First-principles data

formula  symmetry  case  theory  remark  result
orthorhombic ZrRuAl  Cmcm, orthorhombic  neutral point defect Ru_Al, supercell of 36 atoms  DFT (r2SCAN)  -  density of states within about 0.4 eV of the Fermi level 0.599 states/eV per atom
tetragonal PtPd₂In  P4/mmm, tetragonal  neutral point defect In_Pt, supercell of 32 atoms  DFT (PBEsol)  -  density of states within about 0.4 eV of the Fermi level 0.635 states/eV per atom
trigonal ordered TaW₀.₅Mo₀.₅C₂  P3m1, trigonal  -  DFT-LDA  -  density of states within about 0.4 eV of the Fermi level 0.491 states/eV per atom
Fe₂AlB₂ MAB phase  -  point defect Zn_Al, doped with 20% zinc  hybrid DFT (HSE06)  -  density of states within about 0.4 eV of the Fermi level 0.182 states/eV per atom; spin polarisation near the Fermi level -15.12 %; net spin moment of the cell 16.51 μB; largest spin moment on one atom 1.892 μB
rhombohedral Y₈PtGe₃Te₄  R3̄m, rhombohedral  -  r²SCAN+rVV10+SOC  -  density of states within about 0.4 eV of the Fermi level 0.373 states/eV per atom
NiAs-type AlP  P6₃/mmc, hexagonal  -  r²SCAN+D3(BJ)  doubtful  density of states within about 0.4 eV of the Fermi level 0.171 states/eV per atom
tetragonal Ca₂Pd₇GaP₃  I4̄m2, tetragonal  neutral point defect Ca_Pd (site 3 of 4), supercell of 26 atoms  r²SCAN+D3(BJ)  -  density of states within about 0.4 eV of the Fermi level 0.374 states/eV per atom
monoclinic Sc₅AsTe₅  C2/m, monoclinic  neutral point defect V_Te (site 3 of 3), supercell of 33 atoms  DFT-LDA  -  density of states within about 0.4 eV of the Fermi level 0.496 states/eV per atom
orthorhombic NiZn₂O₄  Imma, orthorhombic  neutral point defect V_Zn (6-fold site), supercell of 28 atoms  hybrid DFT (HSE06)  -  density of states within about 0.4 eV of the Fermi level 0.172 states/eV per atom
triclinic TaW₅Mo₃  P1̄, triclinic  -  DFT (PBEsol)  -  density of states within about 0.4 eV of the Fermi level 0.455 states/eV per atom
orthorhombic Sc₃CAs  Cmcm, orthorhombic  -  r²SCAN+SOC  -  density of states within about 0.4 eV of the Fermi level 0.663 states/eV per atom
V3Ru  Cmcm  Ta substituting for V (site 1 of 2), 4.17% Ta  DFT (PBEsol)  -  density of states within about 0.4 eV of the Fermi level 0.685 states/eV per atom
monoclinic Ca₃Mg₂Ag  C2/m, monoclinic  neutral point defect Mg_Ca (next to 3 Ag, 6 Ca and 5 Mg), supercell of 36 atoms  r²SCAN+rVV10  -  density of states within about 0.4 eV of the Fermi level 0.706 states/eV per atom
monoclinic Au₃GaAl₂  P2₁/m, monoclinic  neutral point defect Au_Ga, supercell of 24 atoms  SCAN+rVV10  -  density of states within about 0.4 eV of the Fermi level 0.273 states/eV per atom
Y4GaTeSe2  P2/m  neutral Ga-on-Se antisite (site 2 of 2), 32-atom cell  hybrid DFT (HSE06)  -  density of states within about 0.4 eV of the Fermi level 0.297 states/eV per atom
tetragonal Ti₂Ru₃IrAl₂  P4/mmm, tetragonal  neutral point defect V_Ti, supercell of 32 atoms  DFT (PBEsol)  -  density of states within about 0.4 eV of the Fermi level 0.554 states/eV per atom
rhombohedral ordered Hf₁.₅Zr₀.₅CN  R3m, rhombohedral  point defect Si_C (next to 3 Hf and 3 Zr), 1/8 substitution  r²SCAN+D3(BJ)  -  density of states within about 0.4 eV of the Fermi level 0.230 states/eV per atom
6H-BaFeO₃  P6₃/mmc, hexagonal  point defect As_Fe (site 2 of 2), 1/6 substitution  DFT (r2SCAN)  -  density of states within about 0.4 eV of the Fermi level 0.197 states/eV per atom; spin polarisation near the Fermi level -93.61 %; net spin moment of the cell 17 μB; largest spin moment on one atom 3.848 μB
Ta3AlC2  P63/mmc  In substituting for Ta (3-fold site), 1 in 24  OFR2  -  density of states within about 0.4 eV of the Fermi level 0.256 states/eV per atom
monoclinic Cu₈Li₃Zn₃  C2/m, monoclinic  -  WC  -  density of states within about 0.4 eV of the Fermi level 0.277 states/eV per atom
Pt8In2P  Cmmm  Pb substituting for In, 1 in 6  optB88-vdW  -  density of states within about 0.4 eV of the Fermi level 0.423 states/eV per atom
orthorhombic LaPtAuGa₂  Cmme, orthorhombic  -  DFT (r2SCAN)  -  density of states within about 0.4 eV of the Fermi level 0.553 states/eV per atom
orthorhombic ordered VMoGe₁.₅Si₂.₅  Amm2, orthorhombic  -  DFT (PBEsol)  -  density of states within about 0.4 eV of the Fermi level 0.358 states/eV per atom
orthorhombic Pd₅CuSn₂  Pbam, orthorhombic  neutral point defect Sn_Pd (site 2 of 3), supercell of 32 atoms  hybrid DFT (HSE06)  -  density of states within about 0.4 eV of the Fermi level 0.326 states/eV per atom